Simulation summary

According to HSE06 on r2SCAN geometries, an O atom (bonded to 1 In and 3 Zn; 3.62 Å from the defect) at interstitial H (charge -1; as a hydroxyl; nearest metals Zn at 2.5 Å, Zn at 2.6 Å, Ga at 2.7 Å, In at 2.7 Å and In at 2.8 Å) in amorphous mixed oxide of indium, gallium and zinc in the atomic proportions 5:1:6 (remark: such values missed their lab check; a learned potential made the glass; it may ionize in a larger cell; metals trap two of the electrons, and in HSE06 such forms are almost never as stable as charge +1; includes a lasting rearrangement of the glass) has a quadrupole coupling C_Q of ¹⁷O of -2.57 MHz.

According to PBEsol on HSE06 geometries, a zirconium dopant on a hafnium site adjacent to a tantalum dopant on a hafnium site (Zr(Hf)–Ta(Hf)) in hafnium dioxide (HfO2) (Pca2_1, No. 29) (charge 0, spin 1/2, about C1 symmetry, nucleus: Hf with 7 O at 2.04 to 2.25 Å, 3.52 Å from the atom with the most spin) (remark: the electron may be partly the host's own) has a net spin on the atom (in its Voronoi cell) of 0.005 electrons.